Calculated properties

| Compound | Symmetry | Method | Remark | Bulk over shear modulus | Longitudinal sound speed [km/s] | Transverse sound speed [km/s] | Mean sound speed [km/s] | Debye temperature [K] | Minimum lattice thermal conductivity [W/(m K)] |
|---|---|---|---|---|---|---|---|---|---|
| Ca4C3S | R3m | r2SCAN+rVV10 | metallic, and in good metals electrons carry most of the heat | 2.52 | 5.88 | 2.99 | 3.35 | 360 | 0.86 |